DFT results

a-GaZnO (Ga:Zn = 1:1), O atom (neighbours Ga at 1.81 Å (which has 4 O), Zn at 1.85 Å (4 O), Zn at 1.91 Å (4 O)), pristine structure from quench run 8, 1 eV line broadening, absolute energy scale set by the measured peak of ZnO
functional: r2SCAN with half a core hole
remark: such values missed their lab check; a learned potential made the glass
O K-edge absorption threshold (taken at a cross-section of 0.25 Mb): 532.21 eV
spectral centroid E_c of the oxygen K-edge absorption in the range 528 to 548 eV: 539.34 eV
O K-edge XAS peak position (1st of 3 peaks): 536.7 eV
O K-edge NEXAFS peak energy (2nd peak out of 3): 540.3 eV
energy of the 3rd of 3 absorption maxima at the oxygen K edge: 543.1 eV

non-crystalline InGaZnO4 formed by cooling at 270 kelvin per picosecond, O atom (neighbours Ga at 1.83 Å (which has 4 O), Zn at 1.98 Å (4 O), In at 2.08 Å (5 O)), 1 eV broadening applied, energies calibrated with the experimental ZnO peak, for defect-free quenched realization 8 after reorganising to a lower-energy structure
functional: r2SCAN with half a core hole
remark: such values missed their lab check; a learned potential made the glass
O K-edge absorption threshold (taken at a cross-section of 0.25 Mb): 531.72 eV
spectral centroid E_c of the oxygen K-edge absorption in the range 528 to 548 eV: 538.97 eV
O K-edge XAS peak position (1st of 3 peaks): 534.6 eV
O K-edge NEXAFS peak energy (2nd peak out of 3): 539.2 eV
energy of the 3rd of 3 absorption maxima at the oxygen K edge: 544.9 eV